Simulation summary

* NH/W(110), clean surface, intact molecule, surface coverage 0.88 nm^-2: rev-vdW-DF2 (remark: the same calculation in r2SCAN+rVV10 missed its lab check) electronic adsorption energy ΔE<sub>ads</sub>, exothermic negative -6.18 eV
* NMe3 adsorbed on bare Cu2O(111), intact molecule, surface coverage 0.81 nm^-2: HSE06-D3//r²SCAN+rVV10 electronic adsorption energy ΔE<sub>ads</sub>, exothermic negative -1.91 eV
* CH<sub>3</sub>/Pt(111): r²SCAN+rVV10//rev-vdW-DF2 (remark: the same calculation in rev-vdW-DF2 missed its lab check) adsorbate binding energy (negative = attractive) -2.24 eV, formation energy relative to CH<sub>4</sub>(g) and H<sub>2</sub>(g) 0.10 eV
* clean alpha-phase Al<sub>2</sub>O<sub>3</sub>(0001) substrate after TaF<sub>5</sub> adsorption, intact molecule, surface coverage 0.73 nm^-2: r²SCAN+rVV10 (remark: not checked against measurements; counts from the monomer, though the vapour can be largely dimers) electronic adsorption energy ΔE<sub>ads</sub>, exothermic negative -4.62 eV
* AlMe3 adsorbed on Ge(100)-(2×1), with one SH and one H on each dimer, and every SH on the same side of the row, intact molecule, surface coverage 0.78 nm^-2: rev-vdW-DF2//r²SCAN+rVV10 (remark: not checked against measurements; counts from the monomer, though the vapour can be largely dimers; at best metastable, as a reacted form is lower in r2SCAN+rVV10) electronic adsorption energy ΔE<sub>ads</sub>, exothermic negative -0.69 eV
* CO<sub>2</sub> on fluorinated monoclinic ZrO<sub>2</sub>(-111) with 18.0 F/nm², intact molecule, surface coverage 0.75 nm^-2: HSE06-D3//r²SCAN+rVV10 (remark: not checked against measurements; the surface is metastable, as it has a lower form) electronic adsorption energy ΔE<sub>ads</sub>, exothermic negative -0.32 eV
* acetylacetone (enol) adsorbed on hydroxylated β-Ga2O3(010), with 5.8 terminal OH and 5.8 bridging OH per nm², intact molecule, surface coverage 0.73 nm^-2: r²SCAN+rVV10 (remark: not checked against measurements; at best metastable, as a reacted form is lower in r2SCAN+rVV10) electronic adsorption energy ΔE<sub>ads</sub>, exothermic negative -1.19 eV
* HF adsorbate on non-crystalline HfO<sub>2</sub> with an areal density of 6.7 OH groups per nm², intact molecule, surface coverage 0.84 nm^-2: RPA@PBEsol//r²SCAN+rVV10 (remark: not checked against measurements; partly dissociated, with a bond stretched by over 18%; one small patch, and a learned potential made the glass; at best metastable, as a reacted form is lower in r2SCAN+rVV10) electronic adsorption energy ΔE<sub>ads</sub>, exothermic negative -0.72 eV
* O<sub>2</sub>* on CO-precovered Rh(111), 6.0 CO nm⁻², surface cell area 1.01 nm²: rev-vdW-DF2 (remark: this method missed its lab check on clean surfaces) adsorbate binding energy (negative = attractive) -1.48 eV
* chlorine adatom on chlorine-precovered molybdenum (321) (7.2 × 10¹⁴ preadsorbed atoms/cm²), surface cell area 1.11 nm²: r²SCAN+rVV10//rev-vdW-DF2 (remark: the same calculation in rev-vdW-DF2 missed its lab check on clean surfaces) adsorbate binding energy (negative = attractive) -4.10 eV, adsorption energy difference from the bare surface (positive if weaker) 0.80 eV
* MeSH adsorbed on α-cristobalite SiO2(101) with 4.9 single silanols per nm², intact molecule, surface coverage 0.61 nm^-2: HSE06-D3//r²SCAN+rVV10 (remark: the same calculation in r2SCAN+rVV10 missed its lab check) electronic adsorption energy ΔE<sub>ads</sub>, exothermic negative -0.59 eV
* Mo(NtBu)2(NMe2)2 adsorbed on amorphous Si3N4 with 4.3 NH2 and 4.3 NH per nm², coverage 0.43 per nm², intact: r²SCAN+rVV10 (remark: not checked against measurements; partly dissociated, with a bond stretched by over 18%; one small patch, and a learned potential made the glass; the surface is metastable, as it has a lower form; a bond of the surface opens) electronic adsorption energy ΔE<sub>ads</sub>, exothermic negative -1.40 eV
* Si<sub>2</sub>H<sub>6</sub> on the hydroxylated (001) facet of anatase-phase TiO<sub>2</sub> carrying 4.7 terminal OH groups per nm², intact molecule, surface coverage 0.78 nm^-2: ωB97M-V//r²SCAN+rVV10 (remark: not checked against measurements; the real surface's reconstruction is left out; at best metastable, as a reacted form is lower in r2SCAN+rVV10) electronic adsorption energy ΔE<sub>ads</sub>, exothermic negative -0.47 eV
* N<sub>2</sub>O adsorption on Si<sub>0.5</sub>Ge<sub>0.5</sub>(100), each dimer OH-terminated at Si and H-terminated at Ge, in an alternating (zigzag) arrangement along the row, intact molecule, surface coverage 0.82 nm^-2: rev-vdW-DF2//r²SCAN+rVV10 (remark: not checked against measurements; one random arrangement of the alloy; at best metastable, as a reacted form is lower in r2SCAN+rVV10) electronic adsorption energy ΔE<sub>ads</sub>, exothermic negative -0.24 eV
* OsO4 adsorbed on bare Cu(111), coverage 1.14 per nm², intact: vdW-DF2 (remark: the same calculation in r2SCAN+rVV10 missed its lab check) electronic adsorption energy ΔE<sub>ads</sub>, exothermic negative -0.59 eV
* Cl adatom on H-terminated Si(110) (one H per top-layer Si atom), surface concentration 0.80E14 cm-2: ωB97M-V//r²SCAN+rVV10 (remark: not checked against measurements; a bond of the surface opens) electronic adsorption energy ΔE<sub>ads</sub>, exothermic negative -1.56 eV, binding energy relative to ½ Cl<sub>2</sub> (negative = more stable than ½ Cl<sub>2</sub>) -0.31 eV
* HF adsorbed on AlN(0001) with OH on 3/4 of the top Al atoms and H<sub>2</sub>O on the remaining 1/4, intact molecule, surface coverage 1.00 nm^-2: RPBE-D3//r²SCAN+rVV10 (remark: not checked against measurements; the slab has an unscreened polarization field; the surface is metastable, as it has a lower form; at best metastable, as a reacted form is lower in r2SCAN+rVV10) electronic adsorption energy ΔE<sub>ads</sub>, exothermic negative -0.70 eV
* SiH2(NMe2)2 adsorbed on Ru(0001), with a full layer of H in fcc hollows, intact molecule, surface coverage 0.99 nm^-2: vdW-DF2 (remark: not checked against measurements) electronic adsorption energy ΔE<sub>ads</sub>, exothermic negative -0.51 eV
* CH<sub>3</sub>CH<sub>2</sub>CH<sub>2</sub>CH<sub>3</sub> adsorbed on IrAl(110) exposing both Al and Ir atoms: RPBE//rev-vdW-DF2 (remark: the same calculation in rev-vdW-DF2 missed its lab check) adsorbate binding energy (negative = attractive) 0.28 eV, formation energy relative to CH<sub>4</sub>(g) and H<sub>2</sub>(g) 2.66 eV
* H<sub>2</sub>S on freestanding 1L-WS<sub>2</sub>, intact molecule, surface coverage 0.72 nm^-2: RPA@PBEsol//r²SCAN+rVV10 (remark: not checked against measurements) electronic adsorption energy ΔE<sub>ads</sub>, exothermic negative -0.12 eV
* SiH2(NMe2)2 adsorbed on bare Ir(111), intact molecule, surface coverage 0.98 nm^-2: vdW-DF2 (remark: the same calculation in r2SCAN+rVV10 missed its lab check; at best metastable, as a reacted form is lower in r2SCAN+rVV10) electronic adsorption energy ΔE<sub>ads</sub>, exothermic negative -0.77 eV
* GaEt3 adsorbed on bare bixbyite Y2O3(111), intact molecule, surface coverage 0.52 nm^-2: r²SCAN+rVV10 (remark: not checked against measurements) electronic adsorption energy ΔE<sub>ads</sub>, exothermic negative -2.51 eV
* Si-terminated IrSi(011) slab (axes b < a < c) carrying adsorbed SiH<sub>2</sub>F<sub>2</sub>: r²SCAN+rVV10//rev-vdW-DF2 (remark: the same calculation in rev-vdW-DF2 missed its lab check; some starts fell apart, so it may be short-lived) adsorbate binding energy (negative = attractive) -0.34 eV, ΔE<sub>f</sub> (vs. HF(g), SiH<sub>4</sub>(g), H<sub>2</sub>(g)) -2.95 eV
* H<sub>2</sub>S on TiN(111) covered by a full layer of O at the positions the next N atoms would take, intact molecule, surface coverage 1.08 nm^-2: rev-vdW-DF2 (remark: not checked against measurements; an idealized termination) electronic adsorption energy ΔE<sub>ads</sub>, exothermic negative -0.16 eV